Calculated properties

With r2SCAN-L, we obtain for S2 Ti1 V1 (space group P312, No. 149) (remark: doubtful: it includes the strain energy of another functional's geometry) an energy relative to the ordered P3̄1m structure of -3.055 meV per atom.

With MS0, we obtain for Cs1 Fe1 Mn1 O6 (space group P312, No. 149) (remark: doubtful: it includes the strain energy of another functional's geometry) an energy relative to the ordered P3̄1m structure of 6.011 meV per atom.